Calculated properties

Ir(111)-(2×2) with 0.25 ML of O in fcc sites, surface Ir atom (bonded to 9 Ir, and to C of the adsorbate; 1.0 Å below the adsorbate-free surface's top heavy atom) beside intact adsorbed CF2, at a coverage of 0.98/nm² by r2SCAN+rVV10 (remark: at best metastable, as a reacted form is lower) → shortest bond length Ir-Ir 2.72 Å, longest bond length Ir-Ir 2.88 Å, bond length Ir-C (to the adsorbate) 1.87 Å